Computed values

1. clean ruthenium (0001) surface, inhibitor layer of acetylacetone (enol) (bound by Hacac → C5H7O2* + ½ H2), 1.57 nm² of surface per supercell: rev-vdW-DF2//r2SCAN+rVV10 (remark: r2SCAN+rVV10 missed its lab check on layers' densities and losses) saturation coverage (until sites run out or further molecules gain over 1.9 eV less than the first) 3.2 molecules per nm²